DFT results

## monoclinic copper germanium sulfide
r²SCAN+rVV10 results
bulk modulus: 86 GPa